DFT results

## gaseous InCl3(PH3)⁻, doublet, in loosely held pieces, anion of: trichloro(phosphine)indium
ωB97X-D3(BJ) results
smallest In–Cl separation: 2.425 Å
distance between In and P: 4.327 Å